DFT results

Q: What does MACE-MPA-0 (machine-learned potential) give for Ag3SeS2 (space group P4/mmm)?
A: The volume per atom is 18.5 A^3/atom.

Q: What does PBE+D3(BJ) give for NbMoS3Se (space group P3m1)?
A: The volume per atom is 18.6 A^3/atom.

Task: estimate the DFT-PBEsol result for Sn3Si2 (space group Cm) (biaxial ε_∥ = -3%, (001) plane).
Answer: volume per atom 27.2 A^3/atom

Q: What does DFT-PBEsol give for SnSi3 (space group Fmm2)?
A: The volume per atom is 24.6 A^3/atom.